Simulation summary

Calculations on an interstitially incorporated O₂ molecule in amorphous indium-gallium oxide (In:Ga molar ratio of 3:1) (site bordering a void, geometry at charge 0: spin-triplet O₂, both O atoms without metal bonds) with DFT-HSE06 (remark: a learned potential made the glass; not checked against measurements, and a related check on crystals missed; one site in one model) yield an effective correlation energy U of 0.10 eV. Calculations on a single gas-phase pair of neutral Sc and Kr atoms (different orbitals for different spins, lowest state found) with scalar-relativistic ωB97M-V (remark: unlike r2SCAN's) yield a net number of unpaired spins (1.1 Å apart) of 3 and a net number of unpaired spins (1.2 Å apart) of 1. Calculations on a Ga atom (bonded to 4 O; 3.37 Å from the defect) at an O vacancy holding two H (charge +2; as one H on metal and a hydroxyl; the missing O was bonded to 2 Ga and 1 Zn; nearest metals Ga at 1.9 Å, Ga at 2.0 Å, Zn at 2.9 Å, Ga at 3.3 Å and Ga at 3.3 Å) in a-In–Ga–Zn–O with cation ratio In:Ga:Zn = 1:3:2 with DFT-r2SCAN (remark: such values missed their lab check; a learned potential made the glass) yield a quadrupole coupling C_Q of ⁷¹Ga of -13.3 MHz and a field-gradient asymmetry η of 0.86. Calculations on [Fe(NH₃)₃(H₂O)₃]³⁺(aq) + NH₃(aq) ⇌ [Fe(NH₃)₄(H₂O)₂]³⁺(aq) + H₂O with ωB97M-V/C-PCM//B3LYP-D4 with no outer waters (remark: the same calculation in ωB97M-V/SMD missed its lab check) yield a log10 of the binding constant at 25 °C of 5.8.